r²SCAN gives interstitial N at the metastable form of the coincidence interface of Al-terminated θ-CuAl2(001) with Ta-terminated WC-type TaN(0001) (one solute atom per 1.08 nm², matched at 3:15 surface cells, rotated by 15°, TaN strained by 0.1% and -3.7%) (remark: not checked against measurements; an idealized interface, with no sites tried inside the TaN; the clean interface may be only metastable) an E_seg at the most stable site, relative to a bulk CuAl2 interstitial site (negative = bound) of -0.41 eV.